* clean W(110), reaction ZrCl4 → ZrCl3* + Cl* at a full inhibitor layer of (dimethylamino)trimethylsilane (bound by SiMe3(NMe2) → SiC5H14N* + ½ H2; 2.0 per nm²), simulation cell cross-section 1.48 nm²: rev-vdW-DF2//r²SCAN+rVV10 (remark: not checked against measurements; the inhibitors move aside, over an unknown barrier) reaction energy with the products still adsorbed, referenced to the separated reactants -1.95 eV
* OH-terminated amorphous HfO$_{2}$ (6.7 OH nm⁻²), reaction O-H* + Ru(C6H6)(chd) → O-Ru(chd)(C6H6·H)* (Ru(C6H6)(chd) = (benzene)(1,3-cyclohexadiene)ruthenium), simulation cell cross-section 1.19 nm²: HSE06-D3(BJ)//r²SCAN+rVV10 (remark: not checked against measurements; one patch of a glass that a learned potential made) reaction energy to the adsorbed products relative to the separated reactants (annealed surface) -0.23 eV
* dissociation of adsorbed CHCHCHCCH into adsorbed CHCHCCH and CH on Si-terminated hexagonal MoSi$_{2}$(10$\bar{1}$1): RPBE//rev-vdW-DF2 (remark: not checked against measurements) energy of reaction with all species adsorbed separately -0.21 eV
* bare Ru(0001), reaction Ti(NMe2)4 → C8H23N4Ti* + H* (by C-H scission; Ti(NMe2)4 = tetrakis(dimethylamido)titanium), 1.01 nm² cell: RPBE//r²SCAN+rVV10 (remark: not checked against measurements) reaction energy with the products still adsorbed, referenced to the separated reactants 0.14 eV
* reaction Ir(CH2CHCHCH2)(Cp)* → Ir(CH2CHCHCH2)* + (Cp)* on Ir(111): optB88-vdW//rev-vdW-DF2 (remark: this method puts whole depositions too far uphill) energy of reaction with all species adsorbed separately -2.86 eV
* clean GaAs(001)-c(4×4)β, strained by −3.0% in its plane, reaction 2 As (top layer) → As2(g) + a dimer vacancy (desorption of a group V dimer) at the two atoms of one dimer (bare As and bare As), middle dimer in its block, cell area 1.20 nm²: RPBE//r²SCAN+rVV10 (remark: not checked against measurements; for the first to leave a perfect terrace) E$_{rxn}$ to fully separated products 3.78 eV
* elementary step CHNH* + * → HCN* + H* on NbSi$_{2}$(10$\bar{1}$2) with Si termination: optB88-vdW//rev-vdW-DF2 (remark: not checked against measurements) energy of reaction with all species adsorbed separately -0.30 eV
* amorphous Si$_{3}$N$_{4}$ with surface densities of 4.3 NH$_{2}$ and 4.3 NH per nm², reaction N-H* + Ru(C6H6)(chd) → N-Ru(chd)(C6H6·H)* (Ru(C6H6)(chd) = (benzene)(1,3-cyclohexadiene)ruthenium), simulation cell cross-section 1.16 nm²: ωB97M-V//r²SCAN+rVV10 (remark: not checked against measurements; its edge-sharing tetrahedra may be unusually reactive; one patch of a glass that a learned potential made; the slab has a lower form) reaction energy to the adsorbed products relative to the separated reactants (annealed surface) 0.85 eV
* reaction Hf(HN(CH3)2)(N(CH3)2)(NH)* → Hf(N(CH3)2)(NH)* + HN(CH3)2* on Hf/N-terminated HfN(100): optB88-vdW//rev-vdW-DF2 (remark: this method puts whole depositions too far uphill; the program warned about an electronic state) energy of reaction with all species adsorbed separately -0.10 eV
* surface decomposition of CF$_{2}$C(O)CC(CF$_{3}$)O* to CF$_{3}$C(O)CC(CF)O* + F* on the Al termination of θ-CuAl$_{2}$(001): r²SCAN+rVV10//rev-vdW-DF2 (remark: not checked against measurements; the surface itself rearranges) energy of reaction with all species adsorbed separately -1.84 eV
* SiHCH3* → SiCH3* + H* on Ni/Si-terminated NiSi(111): rev-vdW-DF2 (remark: not checked against measurements) energy of reaction with all species adsorbed separately -0.91 eV
* amorphous MoO$_{3}$ with 4.1 OH/nm² (model of the native oxide on Mo), reaction O-H* + Ru(chd)(CO)3 → O-Ru(CO)3(chd·H)* (Ru(chd)(CO)3 = tricarbonyl(1,3-cyclohexadiene)ruthenium), simulation cell cross-section 1.46 nm²: optB88-vdW//r²SCAN+rVV10 (remark: not checked against measurements; one patch of a glass that a learned potential made) reaction energy with the products still adsorbed, referenced to the separated reactants -1.22 eV
* OH-terminated amorphous SiO$_{2}$ (4.1 OH nm⁻²), reaction [C4H7O2]* + HfCp(NMe2)3 → NMe2* + [C4H7O2]Hf(C5H5)(NMe2)2 (HfCp(NMe2)3 = (cyclopentadienyl)tris(dimethylamido)hafnium) at a full inhibitor layer of butanoic acid (bound by nPrCOOH + OH* → C4H7O2* + H2O; 3.4 per nm²), less one molecule per cell,, simulation cell cross-section 1.45 nm²: r²SCAN+rVV10 (remark: not checked against measurements; one patch of a glass that a learned potential made; the by-product is still bonded; the slab has a lower form) energy of reaction for forming the intermediate from isolated reactants (by-product not yet released) 0.10 eV
* elementary step *SiN(CH$_{3}$)$_{2}$ + *H → *HN(CH$_{3}$)$_{2}$ + *Si on the Ni-terminated (100) surface of δ-phase Ni$_{2}$Si (b < a < c setting): r²SCAN+rVV10//rev-vdW-DF2 (remark: not checked against measurements; the surface itself rearranges) energy of reaction with all species adsorbed separately -0.13 eV
* reaction MoCp2Cl2* + Al(CH3)2* → MoCp2Cl* + Al(CH3)2Cl* on Mo(110): optB88-vdW//rev-vdW-DF2 (remark: this method puts whole depositions too far uphill) energy of reaction with all species adsorbed separately -2.69 eV
* surface decomposition of SiCl$_{2}$OCH(CH$_{3}$)$_{2}$* to SiClOCH(CH$_{3}$)$_{2}$* + Cl* on the Si termination of TiSi$_{2}$(111) in the C54 phase: optB88-vdW//rev-vdW-DF2 (remark: not checked against measurements) energy of reaction with all species adsorbed separately 0.38 eV
* scission of CH$_{3}$NH$_{2}$* into CH$_{2}$NH$_{2}$* and H* on Si-terminated MnP-type RhSi(011) (cell axes ordered b < a < c): r²SCAN+rVV10//rev-vdW-DF2 (remark: not checked against measurements) energy of reaction with all species adsorbed separately 0.53 eV
* hydrogen transfer step MeC(NiPr)2* + CH$_{3}$CH$_{2}$OH* → MeC(NiPr)(NHiPr)* + CH$_{3}$CH$_{2}$O* on Cu(111), HiPr-amd: N,N'-diisopropylacetamidine, iPr-amd: N,N'-diisopropylacetamidinate: RPBE//rev-vdW-DF2 (remark: not checked against measurements) energy of reaction with all species adsorbed separately -0.35 eV
* the reaction CH3N(CH2)CH2* → CH3N(CH)CH2* + H* on Ni(111): RPBE//rev-vdW-DF2 (remark: not checked against measurements) energy of reaction with all species adsorbed separately -0.08 eV
* dissociation of adsorbed W(CH$_{3}$)$_{2}$ into W(CH$_{2}$)(CH$_{3}$)* and H* on Si-terminated t-WSi$_{2}$(112) (tetragonal): RPBE//rev-vdW-DF2 (remark: this method puts whole depositions too far uphill) energy of reaction with all species adsorbed separately -0.33 eV
* otherwise clean 1 ML Ge/Si(001)-(2×1), reaction BH2* → BH* + H* (decomposition of an adsorbed fragment; the group's H moves to a surface Ge atom that is three or more bonds from its site, and its B atom bonds to a surface Ge atom that is bonded to its site) at the two atoms of one dimer (Ge-BH2 and Ge-H), periodic surface cell, 2.36 nm²: rev-vdW-DF2//r²SCAN+rVV10 (remark: not checked against measurements; the surface rearranged as it relaxed) reaction energy 0.58 eV, E$_{rxn}$ to the product, at the best site located -0.15 eV
* a-SiC:H with 42 at.% H (modeled as Si$_{40}$C$_{44}$H$_{60}$), reaction Si-CH3 + H2 → Si-H + CH4 of one molecule with one Si-CH3 bond, at one 1.89 Å bond picked for a low transition state, with the attacked Si bonded to 3 C and 1 Si, and the leaving C to 3 H and 1 Si at angles of 107°, 107° and 119° to the bond: r²SCAN+rVV10 (remark: this method missed its lab check on reaction energies; the glass is a bond-switching model) ΔE$_{rxn}$ (vs. free molecule + empty glass, by-product removed to the gas phase, negative = favourable) -0.38 eV
* the reaction AlH(Cp)* → Al(Cp)* + H* on Al/Co-terminated CoAl(110): rev-vdW-DF2 (remark: this method puts whole depositions too far uphill) energy of reaction with all species adsorbed separately -0.37 eV
* CH$_{3}$O(ads) → CH$_{3}$(ads) + O(ads) on TiN(100) with mixed N/Ti termination: RPBE//rev-vdW-DF2 (remark: not checked against measurements) energy of reaction with all species adsorbed separately -0.20 eV
* reaction HF* → F* + H* on Mo/N-terminated β-Mo2N(001): optB88-vdW//rev-vdW-DF2 (remark: not checked against measurements) energy of reaction with all species adsorbed separately -1.44 eV
* OH-terminated amorphous Al$_{2}$O$_{3}$ (7.2 OH nm⁻²), reaction PhPO3H2 → PC6H6O3* + H* (PhPO3H2 = phenylphosphonic acid), simulation cell cross-section 1.11 nm²: ωB97M-V//r²SCAN+rVV10 (remark: not checked against measurements; one patch of a glass that a learned potential made; the slab has a lower form) reaction energy with the products still adsorbed, referenced to the separated reactants -2.62 eV
* the reaction CHCC* → CHC* + C* on Si-terminated PtSi(011) (axes b < a < c): r²SCAN+rVV10//rev-vdW-DF2 (remark: not checked against measurements) energy of reaction with all species adsorbed separately 1.37 eV
* CH$_{3}$CH(CH$_{3}$)NC(CH$_{3}$)N(ads) → CH$_{3}$C(CH$_{3}$)NC(CH$_{3}$)N(ads) + H(ads) on NiAl(110) with mixed Al/Ni termination: rev-vdW-DF2 (remark: not checked against measurements) energy of reaction with all species adsorbed separately 0.64 eV
* CH$_{3}$NH(ads) → CH$_{2}$NH(ads) + H(ads) on CoSi$_{2}$(110) with mixed Co/Si termination: rev-vdW-DF2 (remark: not checked against measurements) energy of reaction with all species adsorbed separately 0.48 eV
* OH-terminated amorphous Ta$_{2}$O$_{5}$ (4.7 OH nm⁻²), reaction Ru(acac)2(CO)2 → Ru(acac)(CO)2* + acac* (Ru(acac)2(CO)2 = bis(acetylacetonato)dicarbonylruthenium), simulation cell cross-section 1.27 nm²: rev-vdW-DF2//r²SCAN+rVV10 (remark: not checked against measurements; one patch of a glass that a learned potential made; the slab has a lower form) reaction energy to the adsorbed products relative to the separated reactants (annealed surface) -0.08 eV
* the reaction Al(CH3CH(CH2)CH3)Cl* → Al(CH3CH(CH2)CH3)* + Cl* on Al-terminated Al3Ta(110): RPBE//rev-vdW-DF2 (remark: this method puts whole depositions too far uphill) energy of reaction with all species adsorbed separately 0.37 eV
* reaction AlH(N(CH3)2)2* → AlH(N(CH3)2)* + N(CH3)2* on Al/Sc-terminated Al3Sc(111): r²SCAN+rVV10//rev-vdW-DF2 (remark: this method puts whole depositions too far uphill) energy of reaction with all species adsorbed separately 0.18 eV